tetragonal Au3GeS4 (I-42m) by DFT-PBEsol => D(E) averaged from about 0.2 eV below to about 0.2 eV above E_F 0.554 states/eV per atom